DFT results

According to r2SCAN+D3(BJ)-ATM, Ba at the Mg position (6-fold site) in magnesium niobium oxide Mg3Nb6O11 in #164 (1 of 6 replaced) has a computed largest gap near E_F of 0.787 eV and a computed energy gap between occupied and unoccupied states of 0.787 eV.
At the HSE level, a neutral Ga vacancy defect in ordered In0.6Ga0.4N in #44 (30-atom simulation cell) shows a computed largest gap near E_F of 1.180 eV, a computed energy gap between occupied and unoccupied states of 1.180 eV, a net spin magnetisation per cell of 3 μB and a maximum atom-resolved spin moment of 0.751 μB.
According to HSE, a neutral In vacancy defect (8-fold site) in ordered In2.5Ga0.5F4 in #82 (28-atom simulation cell) has a computed largest gap near E_F of 1.395 eV and a computed energy gap between occupied and unoccupied states of 0.000 eV.
According to DD-RSH-CAM, the magnesium beryllium tin phosphide MgBeSn2P4 in #82 has a computed largest gap near E_F of 1.875 eV and a computed energy gap between occupied and unoccupied states of 1.875 eV.